DFT results

We ran r2SCAN on the 36 Ga atoms in indium gallium oxide (amorphous, 1 In per 1 Ga) (defect-free, melt-quenched sample 4) (remark: not checked against measurements; a learned potential made the glass) and found that its rms deviation of per-atom initial-state Ga 1s shifts from their mean is 0.23 eV, its min. Ga 1s ΔE<sub>B</sub> (initial state, vs. mean) is -0.41 eV and its maximum ΔE<sub>B</sub>(Ga 1s) (initial-state, relative to the atoms' mean) is 0.55 eV.

When a 5-atom Ta cluster on bare cubic TaN(100), distorted (lowest form found, unreacted with the surface) is calculated with RPBE (remark: the same calculation in r2SCAN+rVV10 missed its lab check; rests on an intact structure that is metastable against reacting with the surface; a soft, vacancy-free slab, unlike the real crystal), the energy gain per atom on clustering of isolated adatoms (positive if clustering is favorable) is 1.64 eV, the formation energy per atom relative to the bulk metal is 1.51 eV, the average binding energy per atom of the supported cluster, free-atom reference (positive = bound) is 5.96 eV and the E_3 + E_2 − E<sub>N</sub> (adsorbed clusters, N the total number of atoms) is 2.77 eV.